Task: estimate the PBEsol on HSE06 geometries result for the titanium-lithium pair (Ti_Hf–Li_i) in monoclinic HfO2 (charge -1, spin 1, about C1 symmetry, nucleus: Ti with 7 O at 2.09 to 2.38 Å and 1 Li at 2.31 Å, part of the defect and with the most spin) (remark: transition-metal guests' couplings missed their lab check; much of the isotropic part may be the PAW potential's error; the orbital term is left out, and may be large).
Answer: isotropic HFCC of titanium-47 27.2 MHz

Q: What does r2SCAN on HSE06 geometries give for a substitutional palladium impurity at the titanium site (Pd_Ti) in rutile TiO2 in P42/mnm (charge +1, spin 1/2, about C1 symmetry, nucleus: Ti with 6 O at 1.82 to 2.19 Å, 2.19 Å from the atom with the most spin) (remark: hardly checked against measurements for such a metal; a lower, rearranged state exists; in a test radical the isotropic part was over 25% off the all-electron value)?
A: The isotropic HFCC of titanium-47 is 2.59 MHz and the axial component of the ⁴⁷Ti hyperfine tensor, (A∥ − a_iso)/2 is -0.13 MHz.